Computed values

A Cl atom (in ClMoO2; bonded to Mo) of the adsorbed product of the step O-H* + MoO2Cl2 → O-MoO2Cl* + HCl on (010) β-Ga₂O₃ hydroxylated to 5.8 bridging and 5.8 terminal OH/nm² (coverage 0.73 per nm²) was studied in PBEsol ΔSCF on r2SCAN+rVV10 geometries (remark: its lab check passed, but had no case like this; the product may have lower forms), where its binding energy Eb of the chlorine 2p3/2 level with respect to the vacuum level of the surface without adsorbates (calibrated to one measured line) equals 204.12 eV. The etch step COF2(g) → COF (on 1 N and 1 Si) + F (on 1 Si) (COF2 breaking its C-F bond) on bare β-Si3N4(0001) (1.50 nm² cell) was studied in r2SCAN+rVV10 (remark: the surface is metastable, as it has a lower form), where its slab HOMO energy vs. vacuum before the reaction step equals -6.21 eV, its slab LUMO energy vs. vacuum before the reaction step equals -3.33 eV and its change in outward dipole moment per cell from the initial surface to the adsorbed products equals 0.01 e Å. Within transition-state theory on optB88-vdW//r2SCAN+rVV10, the reaction HfCl4 → HfCl3* + Cl* on clean CoSi₂(111) surface with Si-Co-Si trilayer termination (1.10 nm² cell, gas at 10 Pa) (remark: r2SCAN+rVV10 missed its lab check on sticking probabilities; a higher saddle may lie on the way; an unconfirmed saddle; the product can fall back, so it assumes a further step that takes 1 s; with estimated vibrations) is found to have a log10 of the net rate per site in s⁻¹ at 150 °C, ignoring competing reactions of -2.6, a log10 of the net rate per site in s⁻¹ at 250 °C, ignoring competing reactions of -4.6, a log10 of the net rate per site in s⁻¹ at 350 °C, ignoring competing reactions of -5.9 and a log10 of the net rate per site in s⁻¹ at 450 °C, ignoring competing reactions of -6.9. Within optB88-vdW//rev-vdW-DF2, the reaction Ti(CH3CH(CH3)O)3(NH)* → Ti(CH3CH(CH3)OH)(CH3CH(CH3)O)2N* on N/Ti-terminated TiN(100) (remark: this method puts whole depositions too far uphill) is found to have a reaction energy with each species adsorbed separately of 1.53 eV. The etch step (*Ge)2(*GeCl)SiCl + HCl(g) → (*Ge)2SiCl2 + *GeHCl (HCl breaking the Si-Ge dimer bond; Ge in place of three of the site's Si neighbours) on Cl-terminated Si(100)-(2×1), one Cl per dimer atom (1.18 nm² cell) was studied in RPBE//r2SCAN+rVV10 (remark: r2SCAN+rVV10 missed its lab check on barriers), where its reaction barrier with respect to the adsorbed reactant equals 2.30 eV, its ETS relative to the separated reactants equals 2.32 eV and its reverse activation barrier, Ea,rev equals 1.34 eV. Within HSE06 ΔSCF on r2SCAN geometries, an O atom (neighbours Ga at 1.84 Å (which has 4 O), Ga at 1.92 Å (3 O), In at 2.14 Å (5 O); 3.29 Å from the defect) at an O vacancy holding one H (charge -1; as H on metal; the missing O was bonded to 3 Ga; nearest metals Ga at 1.6 Å, Ga at 1.8 Å, Ga at 2.1 Å, Ga at 3.4 Å and Ga at 3.6 Å) in amorphous mixed oxide of indium, gallium and zinc in the atomic proportions 1:3:2 (remark: not checked against measurements; a learned potential made the glass; metals trap two of the electrons, and in HSE06 such forms are almost never as stable as charge +1; without the cell's charged background, about 0.2 eV higher per unit of positive charge) is found to have an O 1s XPS binding energy shift vs. the mean over O atoms in the defect-free film of -0.26 eV. Within HSE, Li-P co-doped wurtzite AlN with 8.33% Li and 8.33% P on the cation sites (stress-free, one quasi-random Al40Li4P4N48 cell, single domain) (remark: the same calculation in r2SCAN+rVV10 missed its lab check) is found to have a d33 of 6.0 pm/V, a d31 of -2.4 pm/V, a d15 of -2.5 pm/V and an effective d33,f of a film clamped by its substrate, along c of 4.31 pm/V. An O atom (of a hydroxyl; neighbours In at 2.14 Å (which has 5 O), In at 2.31 Å (6 O), In at 2.38 Å (6 O); H at 0.977 Å; 0.98 Å from the defect) at an O vacancy holding two H (charge +2; as one H on metal and a hydroxyl; the missing O was bonded to 2 In, 1 Ga and 1 Zn; nearest metals Ga at 1.8 Å, In at 2.2 Å, Zn at 2.5 Å, In at 2.5 Å and In at 3.6 Å) in amorphous mixed oxide of indium, gallium and zinc in the atomic proportions 2:3:1 was studied in r2SCAN ΔSCF (remark: a learned potential made the glass; without the cell's charged background, about 0.2 eV higher per unit of positive charge), where its O 1s XPS binding energy shift vs. the mean over O atoms in the defect-free film equals 1.49 eV. the gas-phase reaction MoFCl4 → MoFCl3 + Cl was studied in a collision-limit estimate on ωB97M(2)//PBE0-D3(BJ) (remark: not checked against measurements), where its log10 of the upper limit to the high-pressure-limit rate constant (s⁻¹) at 200 °C equals -5.8, its log10 of the upper limit to the high-pressure-limit rate constant (s⁻¹) at 300 °C equals -1.8 and its log10 of the upper limit to the high-pressure-limit rate constant (s⁻¹) at 400 °C equals 1.0. Within r²SCAN, wurtzite-structure GaN with 33.3% of its cation sites occupied by In ((0001) film at 0% biaxial strain, one quasi-random Ga32In16N48 cell, uniform polarization reversal through the layered hexagonal structure) (remark: the same calculation in r2SCAN+rVV10 missed its lab check; real films switch at far lower fields) is found to have an intrinsic coercive field from the maximum slope of the switching path, forward of 39.9 MV/cm and an intrinsic Ec from the steepest slope of the path (backward) of 41.2 MV/cm. Within GGA-PBEsol, RP-phase Sr₃Hf₂O₇ (stress-free) (remark: not checked against measurements) is found to have an energy relative to 2 perovskite SrHfO3 + 1 rock-salt SrO of 62.0 meV per formula unit. Within HSE06 on r2SCAN geometries, an O atom (neighbours Ga at 1.88 Å (which has 4 O), Ga at 1.92 Å (4 O), Ga at 1.96 Å (4 O); 1.71 Å from the defect) at an O vacancy (charge +1; the missing O was bonded to 3 Ga; nearest metals Ga at 1.8 Å, Ga at 1.8 Å, Ga at 2.1 Å, Ga at 3.6 Å and Ga at 3.7 Å) in amorphous In-Ga-O with In:Ga = 1:5 (remark: not checked against measurements; a learned potential made the glass; this form is never the stable one in HSE06) is found to have a one-third of the trace of the ¹⁷O hyperfine tensor of -96.0 MHz, a principal ¹⁷O HFCC (smallest in magnitude) of -87.0 MHz, an intermediate-magnitude principal component of the oxygen-17 hyperfine interaction of -88.0 MHz and a largest-magnitude principal value of the ¹⁷O hyperfine tensor of -113 MHz. the Ta adatom defect in free-standing monolayer WSe₂ (2H phase) was studied in dielectric-dependent range-separated hybrid r2SCAN (remark: the same atoms are lower as another defect; such values missed their lab check), where its transition level ε(0/+) measured from the VBM equals 1.19 eV, its transition level ε(0/+) measured down from the CBM equals 1.39 eV, its ε(+1/0) vs. vacuum equals -4.58 eV, its transition level ε(−/0) measured from the VBM equals 1.99 eV, its transition level ε(−/0) measured down from the CBM equals 0.59 eV and its ε(0/-1) vs. vacuum equals -3.78 eV. Within ωB97X-D3(BJ), the gas-phase ligand exchange NbF5 + BCl3 → NbClF4 + BCl2F is found to have a length of the first reactant's niobium–fluorine bond undergoing reaction of 1.87 Å, a Mayer bond order of the first reactant's reacting niobium–fluorine bond of 0.93, a Hirshfeld stockholder charge of the first reactant's niobium atom of 1.16 e, a length of the boron–chlorine bond that reacts in the second reactant of 1.74 Å, a B-Cl Mayer BO (reacting bond, reactant 2) of 1.33 and a q_Hirshfeld(B) in reactant 2 of 0.16 e. Cl at the Σ13 (431) symmetric tilt boundary with a [1̄11] tilt axis in bcc molybdenum (interstitial, 3.95 solute atoms per nm²) was studied in r²SCAN, where its shortest Cl–Mo interatomic distance equals 2.39 Å, its minimum Cl-Cl distance equals 2.73 Å, its Bader charge on the chlorine solute equals -0.88 e and its grain boundary expansion relative to the clean boundary, measured along the boundary normal equals 0.46 Å. Within r2SCAN-D4/SMD//B3LYP-D4, OH⁻-mediated Ge–Te bond scission in the GeTe model cluster GeH₂(OH)-TeGeH₃ in water (3 further explicit waters, etchant at 1 mol/L, direct path with no adduct) (remark: this method missed its lab check; the change with temperature is unreliable) is found to have a log10 of the reaction rate per bond in 1/s from the Eyring equation at 80 °C with 1 M etchant of 5.0.